Relaxed structures from a DFT study of CHF3 adsorbed on fluorinated bixbyite In2O3(111), with 3.4 bridging F per nm²

They can include metastable forms and reference structures, such as a clean host or a free molecule. Learned potentials proposed many of the starting structures, and made any amorphous part.

A slab (CF15HIn48O66), relaxed in r2SCAN+rVV10 with the first 43 atoms held:
131
Lattice="14.3236 0 0 -7.1618 12.4046 0 0 0 26" pbc="T T F"
F 4.151 0.143 5.001
F 12.12 3.526 5
F 5.206 8.733 5
F -0.077 6.39 5.285
F 1.662 9.144 5.285
F -1.592 9.274 5.285
O 3.451 6.006 5.653
O -3.689 6.41 5.653
O 0.231 12.391 5.653
O 8.844 3.03 5.839
O 5.36 3.228 5.839
O 7.274 6.145 5.839
O 10.521 0.148 5.889
O 2.026 3.216 5.889
O 8.93 9.039 5.889
In -1.907 5.341 6.19
In 3.485 8.084 6.189
In -1.586 11.382 6.19
In 3.672 1.929 6.34
In 7.034 1.99 6.258
In 10.812 2.217 6.339
In 9.079 5.097 6.258
In 5.365 5.315 6.258
In 6.994 8.256 6.339
In -0.003 8.269 6.433
In 1.715 5.209 6.535
In -3.512 8.311 6.535
In 1.789 11.287 6.535
In 0.351 2.24 6.654
In -5.401 10.977 6.654
In 5.042 11.591 6.654
O 1.878 0.639 6.799
O 12.827 1.309 6.797
O 6.772 10.455 6.797
O -0.246 4.362 7.107
O 3.502 10.012 7.106
O -3.265 10.432 7.107
O 5.278 0.785 7.202
O 11.001 4.179 7.202
O 5.2 7.438 7.201
O -1.668 7.31 7.318
O 1.661 7.307 7.317
O -0.001 10.191 7.318
O 7.312 2.243 8.33
O 5.449 4.943 8.327
O 8.715 5.207 8.327
O 10.555 1.845 8.536
O 3.48 2.338 8.534
O 7.445 8.219 8.534
O 1.931 4.872 8.709
O -3.913 8.292 8.706
O 1.97 11.644 8.707
O 0.294 2.024 8.836
O -5.562 11.137 8.834
O 5.261 11.65 8.834
In 2.06 0.866 9.151
In 5.421 1.284 9.209
In 12.54 1.352 9.154
In 10.497 4.051 9.209
In 5.566 7.065 9.205
In 6.879 10.184 9.153
In -0.001 4.141 9.32
In -3.581 10.331 9.312
In 3.573 10.336 9.311
In 7.16 4.132 9.367
In 8.759 1.204 9.465
In 3.823 4.213 9.459
In 1.778 6.917 9.474
In 8.897 6.982 9.459
In -2.064 7.396 9.472
In 0.273 10.488 9.471
O -0.302 6.247 9.794
O 1.893 9.024 9.785
O -1.605 9.534 9.789
O -1.924 3.394 9.932
O 5.18 9.039 9.931
O -3.26 12.371 9.93
O 6.878 0.044 10.128
O 10.831 5.938 10.116
O 3.765 6.42 10.117
O 5.596 3.041 10.379
O 8.887 3.327 10.38
O 6.993 6.031 10.377
O 1.664 0.962 11.293
O 12.651 0.96 11.3
O 7.162 10.479 11.296
O 9.124 0.845 11.466
O 0.254 3.936 11.542
O 3.322 4.073 11.458
O 9.016 7.482 11.46
O -3.89 10.215 11.516
O 3.623 10.658 11.517
O 1.498 6.955 11.805
O -1.88 7.631 11.826
O 0.379 10.204 11.828
In -0.364 6.042 11.994
In 2.108 9.073 11.969
In -1.764 9.69 11.974
In -1.714 3.059 12.102
In 5.359 9.4 12.098
In -3.662 12.346 12.096
In 7.159 12.402 12.162
In 7.333 0.007 12.322
In 3.515 6.048 12.302
In 10.631 6.346 12.313
In 10.838 0.18 12.444
In 1.898 2.912 12.437
In 8.737 9.298 12.442
In 8.959 2.956 12.461
In 5.239 3.161 12.458
In 7.276 6.283 12.456
O -2.059 5.05 12.71
O -1.775 11.624 12.749
O 3.791 8.124 12.753
O 7.052 2.112 12.875
O 8.95 5.051 12.874
O 5.463 5.232 12.871
O 3.667 1.837 13.008
O 10.888 2.25 13.015
O 6.914 8.305 13.008
F 0.071 1.867 13.332
F -5.562 11.409 13.326
F 5.496 11.507 13.326
F -4.153 8.14 13.64
F 1.952 11.916 13.643
F 2.272 4.732 13.683
F 0.045 6.452 14.482
F -0.208 4.344 14.998
C 0.264 5.501 15.456
H 1.33 5.444 15.657
F -0.445 5.869 16.515

A slab (CF15HIn48O66), relaxed in r2SCAN+rVV10 with the first 43 atoms held:
131
Lattice="14.3236 0 0 -7.1618 12.4046 0 0 0 26" pbc="T T F"
F 4.151 0.143 5.001
F 12.12 3.526 5
F 5.206 8.733 5
F -0.077 6.39 5.285
F 1.662 9.144 5.285
F -1.592 9.274 5.285
O 3.451 6.006 5.653
O -3.689 6.41 5.653
O 0.231 12.391 5.653
O 8.844 3.03 5.839
O 5.36 3.228 5.839
O 7.274 6.145 5.839
O 10.521 0.148 5.889
O 2.026 3.216 5.889
O 8.93 9.039 5.889
In -1.907 5.341 6.19
In 3.485 8.084 6.189
In -1.586 11.382 6.19
In 3.672 1.929 6.34
In 7.034 1.99 6.258
In 10.812 2.217 6.339
In 9.079 5.097 6.258
In 5.365 5.315 6.258
In 6.994 8.256 6.339
In -0.003 8.269 6.433
In 1.715 5.209 6.535
In -3.512 8.311 6.535
In 1.789 11.287 6.535
In 0.351 2.24 6.654
In -5.401 10.977 6.654
In 5.042 11.591 6.654
O 1.878 0.639 6.799
O 12.827 1.309 6.797
O 6.772 10.455 6.797
O -0.246 4.362 7.107
O 3.502 10.012 7.106
O -3.265 10.432 7.107
O 5.278 0.785 7.202
O 11.001 4.179 7.202
O 5.2 7.438 7.201
O -1.668 7.31 7.318
O 1.661 7.307 7.317
O -0.001 10.191 7.318
O 7.313 2.246 8.328
O 5.451 4.943 8.326
O 8.717 5.209 8.328
O 10.555 1.845 8.536
O 3.479 2.338 8.534
O 7.446 8.219 8.535
O 1.933 4.873 8.709
O -3.913 8.291 8.706
O 1.972 11.643 8.708
O 0.293 2.023 8.835
O -5.562 11.137 8.834
O 5.259 11.648 8.835
In 2.059 0.867 9.153
In 5.42 1.285 9.208
In 12.539 1.351 9.154
In 10.496 4.051 9.208
In 5.571 7.065 9.203
In 6.879 10.184 9.155
In -0.001 4.141 9.316
In -3.582 10.333 9.312
In 3.572 10.332 9.315
In 7.161 4.132 9.367
In 8.758 1.204 9.464
In 3.824 4.212 9.457
In 1.778 6.921 9.474
In 8.899 6.982 9.462
In -2.064 7.399 9.472
In 0.274 10.489 9.473
O -0.301 6.248 9.79
O 1.897 9.023 9.791
O -1.607 9.537 9.785
O -1.925 3.395 9.931
O 5.181 9.037 9.933
O -3.262 12.373 9.932
O 6.879 0.051 10.124
O 10.835 5.935 10.121
O 3.767 6.419 10.11
O 5.596 3.042 10.378
O 8.887 3.327 10.38
O 6.995 6.031 10.378
O 1.664 0.967 11.297
O 12.653 0.96 11.299
O 7.162 10.479 11.299
O 9.127 0.845 11.465
O 0.255 3.935 11.53
O 3.327 4.074 11.461
O 9.021 7.48 11.464
O -3.89 10.217 11.517
O 3.625 10.653 11.524
O 1.499 6.959 11.807
O -1.88 7.631 11.815
O 0.376 10.217 11.804
In -0.359 6.041 11.983
In 2.101 9.081 11.988
In -1.762 9.692 11.972
In -1.712 3.06 12.098
In 5.36 9.396 12.1
In -3.663 12.35 12.1
In 14.322 0 12.164
In 7.334 0.007 12.318
In 3.529 6.049 12.279
In 10.641 6.346 12.318
In 10.84 0.179 12.445
In 1.896 2.924 12.441
In 8.74 9.298 12.442
In 8.962 2.954 12.46
In 5.243 3.159 12.458
In 7.284 6.282 12.457
O -2.038 5.051 12.733
O -1.777 11.627 12.749
O 3.792 8.118 12.758
O 7.055 2.111 12.874
O 8.96 5.05 12.875
O 5.47 5.231 12.869
O 3.664 1.845 13.012
O 10.89 2.251 13.013
O 6.918 8.304 13.009
F 0.067 1.883 13.332
F -5.561 11.412 13.327
F 5.499 11.514 13.329
F -4.145 8.14 13.64
F 1.953 11.906 13.638
F 2.208 4.79 13.66
F 1.09 8.602 14.428
F -0.133 6.801 14.458
H 1.855 6.751 14.759
C 0.987 7.368 14.986
F 0.789 7.522 16.28
